First-principles data

formula, space group, system, functional, remark, result
ordered Bi₂Te₀.₅Se₂.₅, No. 8, -, r²SCAN+D3(BJ), -, harmonic mean of the directional hole effective masses 0.255 m0; ω_max(Γ) of the simulation cell 177.2 1/cm; mixing enthalpy with respect to R-3m Bi₂Te₃ and R-3m Bi₂Se₃ -1.764 meV atom⁻¹
CrRh₄, No. 87, -1% strain applied along the [100] axis, DFT-r2SCAN, without LO-TO splitting, highest phonon wavenumber at q = 0 (without LO–TO splitting) 225 1/cm
ordered Hg₀.₅Zn₀.₅Se, No. 26, -, DFT-PBEsol, -, formation energy -0.42 eV/atom
Au₂Nb₃, No. 139, under an applied pressure of 3 GPa, DFT-PBEsol, -, electronic density of states near the Fermi level (within about 0.2 eV) 0.966 states/eV per atom
Cs₂KCo₃Se₆, No. 12, "(100) biaxial strain, ε = +1.2%", MACE-MPA-0 (machine-learned potential), -, volume 23.3 Å3/atom
Cs₂AuI, No. 160, -, RS-DDH, -, calculated bandgap energy 4.46 eV
TiPt₆Pd, No. 123, "(001) biaxial strain, ε = -1%", DFT-PBEsol, -, volume 14.7 Å3/atom
BaPd3Ga2, P6/mmm, -, DFT (LDA), -, formation energy -0.78 eV/atom